Computed values

Task: estimate the r2SCAN+rVV10 result for tetragonal (P42/nmc) HfO2 with Y on 6.25% of the cation sites, Gd on 6.25% of the cation sites and compensating vacancies on 3.12% of the O sites (stress-free, one quasi-random Hf28Y2Gd2O62 cell) (remark: this method missed its lab check; the tetragonal cell is distorted, and is tetragonal only on average).
Answer: energy above the polar orthorhombic phase (Pca2_1) -15.2 meV per formula unit

Task: estimate the HSE06 on r2SCAN+rVV10 geometries result for antipolar orthorhombic (Pbca) ZrO2 with S on 1.56% of the anion sites (unstrained Zr₃₂O₆₃S supercell) (remark: not checked against measurements).
Answer: energy above the polar orthorhombic phase (Pca2_1) -10.4 meV per formula unit

Q: What does HSE06 on r2SCAN+rVV10 geometries give for the tetragonal polymorph of ZrO₂ (P42/nmc) with 6.25% of its cation sites taken by La and 3.12% by W (zero pressure, one Zr₂₉La₂WO₆₄ SQS) (remark: the same calculation in r2SCAN+rVV10 missed its lab check)?
A: The energy above the polar orthorhombic phase (Pca2_1) is -5.0 meV per formula unit.

Task: estimate the HSE06 on r2SCAN+rVV10 geometries result for tetragonal (P42/nmc) ZrO2 with Tm on 18.8% of the cation sites and compensating vacancies on 4.69% of the O sites (stress-free, one quasi-random Zr26Tm6O61 cell) (remark: the same calculation in r2SCAN+rVV10 missed its lab check; the polar phase is strongly distorted; nearer to cubic than to tetragonal).
Answer: energy above the polar orthorhombic phase (Pca2_1) -58.4 meV per formula unit

Q: What does HSE06 on r2SCAN+rVV10 geometries give for antipolar orthorhombic HfO₂ (Pbca) with 3.12% of the cations replaced by Sc and 1.56% of the anions by H (zero pressure, one Hf₃₁ScO₆₃H SQS) (remark: not checked against measurements)?
A: The energy above the polar orthorhombic phase (Pca2_1) is -11.9 meV per formula unit.

Task: estimate the HSE06 on r2SCAN+rVV10 geometries result for non-polar orthorhombic (Pbcn) Hf0.75Zr0.25O2 with Sc on 12.5% of the cation sites and compensating vacancies on 3.12% of the O sites (stress-free, one quasi-random Hf21Zr7Sc4O62 cell) (remark: not checked against measurements).
Answer: energy above the polar orthorhombic phase (Pca2_1) 37.8 meV per formula unit

Q: What does r2SCAN+rVV10 give for ZrO₂ in the tetragonal P42/nmc structure with S substituted on 3.12% of the anion sites (unstrained Zr₃₂O₆₂S₂ supercell) (remark: this method missed its lab check; the tetragonal cell is distorted, and is tetragonal only on average)?
A: The energy above the polar orthorhombic phase (Pca2_1) is 38.6 meV per formula unit.

Q: What does r2SCAN+rVV10 give for the P21/c monoclinic phase of Hf₀.₅Zr₀.₅O₂ with Ba dopants on 6.25% of cation sites and Ta co-dopants on 12.5% (zero pressure, one Hf₁₃Zr₁₃Ta₄Ba₂O₆₄ SQS) (remark: not checked against measurements; the monoclinic phase is strongly distorted)?
A: The energy above the polar orthorhombic phase (Pca2_1) is -41.8 meV per formula unit.

Q: What does r2SCAN+rVV10 give for antipolar o-ZrO₂ (Pbca) containing 6.25% Al and 3.12% Si on a cation basis plus compensating V_O on 1.56% of the O sublattice (zero pressure, one Zr₂₉Al₂SiO₆₃ SQS) (remark: not checked against measurements; the polar phase is strongly distorted)?
A: The energy above the polar orthorhombic phase (Pca2_1) is 15.9 meV per formula unit.

Q: What does LDA give for HfO₂:Gd,F (P21/c monoclinic) with 12.5% cation-site Gd and 6.25% anion-site F (zero pressure, one Hf₂₈Gd₄O₆₀F₄ SQS) (remark: not checked against measurements)?
A: The energy above the polar orthorhombic phase (Pca2_1) is -34.8 meV per formula unit.

Q: What does HSE06 on r2SCAN+rVV10 geometries give for monoclinic (P21/c) Hf0.25Zr0.75O2 with La on 6.25% of the cation sites and compensating vacancies on 1.56% of the O sites (stress-free, one quasi-random Zr23Hf7La2O63 cell) (remark: not checked against measurements)?
A: The energy above the polar orthorhombic phase (Pca2_1) is -35.7 meV per formula unit.

Q: What does HSE06 on r2SCAN+rVV10 geometries give for monoclinic (P21/c) Hf0.5Zr0.5O2 with Tm on 6.25% of the cation sites and compensating vacancies on 1.56% of the O sites (stress-free, one quasi-random Hf15Zr15Tm2O63 cell) (remark: not checked against measurements)?
A: The energy above the polar orthorhombic phase (Pca2_1) is -59.6 meV per formula unit.